Computed values

PBEsol ΔSCF on r2SCAN+rVV10 geometries gives a Zr atom (in H2O2Zr; bonded to 2 O, and to 2 O of the surface) of the adsorbed product of the step O-H* + O-Zr(OH)3* → (O)2Zr(OH)2* + H2O (earlier: ZrCl4 binds at O-H and loses Cl as HCl, then H2O replaces the grafted group's Cl with OH, releasing HCl (three times)) on hydroxylated monoclinic HfO2(-111), with 2.3 terminal OH and 2.3 bridging OH per nm² (coverage 0.76 per nm²) (remark: not checked against measurements; the product may have lower forms; less sure for a transition metal in a compound) a core-level Zr 3d5/2 binding-energy shift (relative to Zr bonded to 4 Cl in gaseous ZrCl4) of -2.34 eV.
PBEsol ΔSCF on r2SCAN+rVV10 geometries gives a surface Zr atom (bonded to 6 O, and to C of the adsorbate; 1.6 Å below the adsorbate-free surface's top heavy atom) beside intact adsorbed hexafluorobutadiene on hydroxylated (-111) surface of monoclinic ZrO$_2$ with 4.5 bridging OH groups per nm² (surface coverage 0.75 nm⁻²) (remark: its lab check passed, but had no case like this; less sure for a transition metal in a compound) a core-level Zr 3d5/2 binding-energy shift (relative to the substrate's own line) of -0.43 eV.
HSE06 ΔSCF on r2SCAN+rVV10 geometries gives a Zr atom (in C9H17N2Zr; bonded to 2 N and 5 C, and to O of the surface) of the adsorbed product of the step O-H* + ZrCp(NMe2)3 → O-Zr(C5H5)(NMe2)2* + HNMe2 on hydroxylated α-Al$_2$O$_3$(0001) surface with 5.1 terminal and 5.1 bridging OH groups per nm² (surface coverage 0.73 nm⁻²) (remark: not checked against measurements; the product may have lower forms; less sure for a transition metal in a compound) a core-level Zr 3d5/2 binding-energy shift (relative to Zr bonded to 3 N and 5 C in gaseous ZrCp(NMe2)3) of 1.45 eV.
PBEsol ΔSCF on r2SCAN+rVV10 geometries gives a Zr atom (bonded to 4 Cl, and to 4 W of the surface) of intact adsorbed ZrCl4 on clean W(110) surface (surface coverage 0.88 nm⁻²) (remark: not checked against measurements; partly dissociated, with a bond stretched by over 18%; less sure for a transition metal in a compound) a core-level Zr 3d5/2 binding-energy shift (relative to Zr bonded to 4 Cl in gaseous ZrCl4, after adding the adsorbate-free surface's work function) of -4.46 eV.